First-principles data

* NiAl (Pm-3m), step along [010] on the Al-ended (100) surface, unreconstructed, one layer high, from the vicinal (401) surface with terraces 11.4 Å wide, second lowest-energy edge termination in PBEsol at midway chemical potentials, whose least coordinated atom is Al with 6 neighbours, with 0.5 more Al atoms per period than the crystal and its terraces would have, for the Al atom with 6 neighbours within 2.98 Å: GGA-PBEsol z − z_bulk (z along the outward normal of the vicinal surface) -0.33 Å, average change from bulk in the lengths of bonds to neighboring atoms 3.2 %